Simulation summary

When VPtS3Te (space group P3m1) is calculated with rVV10, the lowest zone-center optical phonon frequency (negative if imaginary) is 24.37 1/cm.
We ran DFT (PBEsol) on CdZn2S2Se (space group C222) (+1.5% equibiaxial strain in (001)) and found that its lowest zone-center optical phonon frequency (negative if imaginary) is 31.46 1/cm.
We ran DFT (PBEsol) on InAl2GaAs2Sb2 (space group Pm) and found that its lowest zone-center optical phonon frequency (negative if imaginary) is 38.23 1/cm.
When I2Br (space group C2) (+1% uniaxial strain along [010]) is calculated with r2SCAN+D3(BJ), the lowest zone-center optical phonon frequency (negative if imaginary) is 27.92 1/cm.
We ran DFT (PBEsol) on MgRh5 (space group P-62m) (-1% equibiaxial strain in (0001)) and found that its lowest zone-center optical phonon frequency (negative if imaginary) is 132.6 1/cm.
We ran HSE06 hybrid DFT on Sc6Al2NO (space group Fm-3m) and found that its lowest zone-center optical phonon frequency (negative if imaginary) is 124.5 1/cm.
We ran HSE06 hybrid DFT on BiMoN3 (space group Pmc21) and found that its lowest zone-center optical phonon frequency (negative if imaginary) is 41.69 1/cm.
We ran r2SCAN meta-GGA on Mo3Cr (space group Immm) and found that its lowest zone-center optical phonon frequency (negative if imaginary) is 145.5 1/cm.